Simulation summary

When HfNb2As (space group Cmcm) is calculated with r2SCAN, the ε″ (interband, 3 eV) is 16 and the ε″ (interband, 5 eV) is 12.

We ran r2SCAN on Mg2Pd6Cu (space group P42/mnm) and found that its worst-axis resistivity scaling figure of merit ρ_0 × λ is 43.1 ×10⁻¹⁶ Ω m².

We ran r2SCAN on TiCo3Zn2 (space group Cmmm) (remark: metallic, and in good metals electrons carry most of the heat) and found that its B/G is 1.62, its longitudinal sound velocity v_L is 5.75 km/s, its S-wave velocity V_S is 3.35 km/s, its mean sound speed is 3.72 km/s, its θ_D is 481 K and its κ_min is 1.3 W/(m·K).

When LiMgN (lithium magnesium nitride) (space group Pnma) is calculated with r2SCAN, the size of the Mg NMR quadrupolar coupling C_Q is 4.73 MHz, the highest NQR transition frequency for Mg is 1.34 MHz, the electric field gradient (EFG) V_zz at nitrogen nuclei is 0.80 ×10²¹ V/m², the η_Q(N) is 0.03, the size of the N NMR quadrupolar coupling C_Q is 0.395 MHz and the highest NQR transition frequency for N is 0.299 MHz.

We ran r²SCAN+U+rVV10 on RbKMnI4 (space group P21/m) and found that its 4p orbital population per Rb atom (occupied states) is 6.0, its centroid of the occupied Rb 4p PDOS (E_VBM = 0) is -10.11 eV, its 3p orbital population per K atom (occupied states) is 6.0, its centroid of the occupied K 3p PDOS (E_VBM = 0) is -12.90 eV, its 3d orbital population per Mn atom (occupied states) is 5.3 and its centroid of the occupied Mn 3d PDOS (E_VBM = 0) is -3.48 eV.

We ran r²SCAN+rVV10 on C7H6Br2N4Zn (space group P21/c) and found that its electron band mass is 16.00 mₑ.

When RbAlP2S7 (space group C2) is calculated with HSE06, the calculated smallest direct gap is 3.68 eV and the calculated SOC-corrected band gap is 3.68 eV.

We ran r2SCAN on Mg(HSeO3)2 (magnesium hydrogen selenite) (space group P21/c) and found that its size of the H NMR quadrupolar coupling C_Q is 0.174 MHz, its highest NQR transition frequency for H is 0.137 MHz, its electric field gradient (EFG) V_zz at selenium nuclei is -38.8 ×10²¹ V/m² and its η_Q(Se) is 0.49.